[PBE+D3(BJ)] InBAsN (R3m): mass per unit volume = 5.968 g/cm3, avg. NN distance r_NN = 1.837 angstrom, length of lattice vector a = 3.462 angstrom, cell parameter along the c axis = 17.25 angstrom, mean radius of the first coordination shell around the nitrogen site = 1.516 angstrom
[DFT-PBE] Pb₃HfF₁₀ (Pmmm): mass per unit volume = 8.101 g/cm3, avg. NN distance r_NN = 2.349 angstrom, length of lattice vector a = 3.822 angstrom, b = 6.923 angstrom, cell parameter along the c axis = 7.670 angstrom, Hf-site bond length averaged over the 4 nearest neighbours = 2.063 angstrom
[DFT-PBEsol] YGaPSb (Pmm2): mass per unit volume = 4.486 g/cm3, avg. NN distance r_NN = 2.534 angstrom, length of lattice vector a = 3.968 angstrom, b = 4.357 angstrom, cell parameter along the c axis = 6.667 angstrom, Y-site bond length averaged over the 4 nearest neighbours = 2.833 angstrom
[DFT-PBEsol] ZrHfSiO₆ (P222₁), P2221-ordered, unlike-pair fraction 0%: mass per unit volume = 3.514 g/cm3, avg. NN distance r_NN = 1.768 angstrom, length of lattice vector a = 6.386 angstrom, b = 9.745 angstrom, cell parameter along the c axis = 5.981 angstrom
[DFT-r2SCAN] W₅Ta (Cmmm): mass per unit volume = 18.73 g/cm3, avg. NN distance r_NN = 2.740 angstrom, length of lattice vector a = 3.189 angstrom, b = 4.522 angstrom, cell parameter along the c axis = 13.53 angstrom, Ta-site bond length averaged over the 8 nearest neighbours = 2.789 angstrom
[DFT-PBE] cadmium antimonide (Pmmm): mass per unit volume = 7.106 g/cm3, avg. NN distance r_NN = 3.097 angstrom, length of lattice vector a = 3.097 angstrom, b = 3.160 angstrom, cell parameter along the c axis = 5.591 angstrom, smallest separation between any cadmium atom and another atom = 3.097 angstrom; vs lab value: CdSb (Pbca): density 6.92 g/cm³ (300 K)
[DFT-PBE] cubic barium yttrium tantalate, uniaxial [110] strain of +1%: mass per unit volume = 6.869 g/cm3, avg. NN distance r_NN = 2.232 angstrom, shortest O nearest-neighbour distance = 2.008 angstrom, d_max from O to its first coordination shell = 2.254 angstrom, average transverse strain = -0.271 %
[DFT-PBE] MgZnSn₂O₆ (R3): mass per unit volume = 5.979 g/cm3, avg. NN distance r_NN = 2.056 angstrom, length of lattice vector a = 5.338 angstrom, cell parameter along the c axis = 14.29 angstrom, Zn-site bond length averaged over the 3 nearest neighbours = 2.055 angstrom